[PBEsol ΔSCF on r²SCAN geometries] h-boron nitride, O–Si defect pair (O_N–Si_B), at the measured lattice, charge 0, atom: B with 2 N at 1.42 to 1.44 Å and 1 O at 1.44 Å, 1.4 Å from the defect (remark: such values missed their lab check, which had only other elements; less sure, as charge may have moved towards the hole): core-level B 1s binding-energy shift (relative to the perfect crystal) = 1.31 eV